Calculated properties

According to HSE06, a Ge dangling bond back-bonded to three Si atoms near the SiO2/relaxed Si0.75Ge0.25(001) interface (0.5 Å into the Si0.75Ge0.25 from interface 2, total charge 0, reaction: Ge• + H2O → Ge-OH + H) (remark: one path at one site in one model; the released atom ends up bonded, not free; the products have a lower arrangement; not checked against measurements) has a final-state energy relative to the isolated neutral dangling bond and gas-phase H2O of 1.27 eV.